First-principles data

Task: estimate the DD-r2SCANH result for SeO2 in Pmc21 (+1% uniaxial strain along [010]).
Answer: theoretical band gap 6.39 eV

Q: What does HSE03 give for Ca2FeO2F2 in I4/mmm, No. 139 (remark: doubtful)?
A: The theoretical band gap is 1.30 eV.